formula  space group  theory  largest local spin magnetic moment μ_spin [μ_B]
Rb2TaVO6  C2/m  PBE+U  0.000
Ca3Mn2Zn2As4  C2/m, No. 12  DFT-PBE  3.350